{"compound": "Ta substitutional for Al at the θ-CuAl2 (211) twin boundary", "system": "A = 0.74 nm² per solute", "method": "r2SCAN", "remark": "not checked against measurements", "energy of the solute at its most stable segregation site minus that on a substitutional site in bulk CuAl2 [eV]": -0.65}
{"compound": "θ-CuAl2(001)/WC-type TaN(0001) coincidence interface with Al and N terminations respectively, Si on an Al site", "system": "A = 1.08 nm² per solute, coincidence lattice of 3:15 surface meshes, azimuthal rotation 15°, TaN strained by 0.1% and -3.7%", "method": "PBEsol", "remark": "not checked against measurements; an idealized interface, with no sites tried inside the TaN", "energy of the solute at its most stable segregation site minus that on a substitutional site in bulk CuAl2 [eV]": -0.31}